Crystal & Case & Theory & Remark & Result \\
\hline
Sb atom on the Si site of a Si dangling bond backed by three N, near the interface of Si$_3$N$_4$ on the polar faces of GaN & 5.1 Å into the amorphous Si3N4 from interface 2, the N face, (000-1), of GaN against Si3N4 & HSE06 & one site in one model; this method missed its lab check & ε(0/-1) − E$_{VBM}$, GaN 2.62 eV \\
Ge on Ga's site near the interface of SiO2 on the polar faces of GaN & 3.2 Å into the GaN from interface 1, the Ga face, (0001), of GaN against SiO2 & HISS & one site in one model; the same calculation in HSE06 missed its lab check & ε(+1/0) − E$_{VBM}$, GaN 3.41 eV \\